CaCdSn (space group P6̄2m, no. 189) by WC => electronic DOS in a window of about ±0.2 eV centered on the Fermi energy 0.140 states/eV per atom
TlVCSn (space group P3m1, no. 156) by PBE => electronic DOS in a window of about ±0.2 eV centered on the Fermi energy 0.625 states/eV per atom, average Fermi velocity 2.477 10⁵ m/s
NbNiCuAl (space group P4mm) by LAK => electronic DOS in a window of about ±0.2 eV centered on the Fermi energy 0.740 states/eV per atom, average Fermi velocity 4.488 10⁵ m/s
LuCoGa₅ (space group P4/mmm, no. 123), -3% uniaxial strain along [001] by LDA => electronic DOS in a window of about ±0.2 eV centered on the Fermi energy 0.274 states/eV per atom, ΔE vs. the undeformed cell 7.866 meV per atom, uniaxial stress (tension positive) -5.358 GPa
hcp palladium (space group P6₃/mmc, no. 194) by r²SCAN => electronic DOS in a window of about ±0.2 eV centered on the Fermi energy 2.237 states/eV per atom, average Fermi velocity 2.546 10⁵ m/s
Sb₂AlP₃ (space group P6̄m2, no. 187), on the lattice of Sb2GaP3 by WC => electronic DOS in a window of about ±0.2 eV centered on the Fermi energy 0.318 states/eV per atom
beta-Nb2N (space group P-31m), -3.6% biaxial strain in the (0001) plane by WC (remark: doubtful: the k-mesh, or the interpolation on it, may be too coarse) => electronic DOS in a window of about ±0.2 eV centered on the Fermi energy 0.371 states/eV per atom
GaAlNSb (space group R3m, no. 160), at 4 GPa by PBEsol => electronic DOS in a window of about ±0.2 eV centered on the Fermi energy 0.237 states/eV per atom
CuCoP (space group P6̄2m, no. 189) by r²SCAN+rVV10 => electronic DOS in a window of about ±0.2 eV centered on the Fermi energy 0.675 states/eV per atom
NiFe (space group C2/m, no. 12), +1.5% biaxial strain in the (100) plane, other dimensions held by PBE => electronic DOS in a window of about ±0.2 eV centered on the Fermi energy 0.878 states/eV per atom, average Fermi velocity 3.020 10⁵ m/s, spin polarization near the Fermi level -63.62 %, max. atomic spin moment m_s 2.684 μ_B, ΔE vs. the undeformed cell 6.439 meV per atom, avg. in-plane stress (+ = tension) 6.104 GPa; vs lab value: unstrained Fe0.5Ni0.5 (alloy, Fm-3m): ordered moment = 2.6 μB (for Fe, neutron diffraction and magnetometry)
potassium (space group Im3̄m, no. 229) by revPBE => electronic DOS in a window of about ±0.2 eV centered on the Fermi energy 0.761 states/eV per atom, average Fermi velocity 8.397 10⁵ m/s, Hill shear modulus 1.16 GPa, Young's modulus (Voigt–Reuss–Hill average) 3.09 GPa, elastic modulus C11 3.60 GPa, elastic modulus C12 2.94 GPa; vs lab value: shear modulus = 1.3 GPa (bcc), Young's modulus = 3.6 GPa (bcc), C11 = 3.7 GPa (bcc, single crystal, 298 K), C12 = 3.1 GPa (cubic, single crystal, 298 K, adiabatic)
CoCu (space group P4/nmm, no. 129) by PBE => electronic DOS in a window of about ±0.2 eV centered on the Fermi energy 0.863 states/eV per atom, average Fermi velocity 3.434 10⁵ m/s, spin polarization near the Fermi level -60.29 %, max. atomic spin moment m_s 1.529 μ_B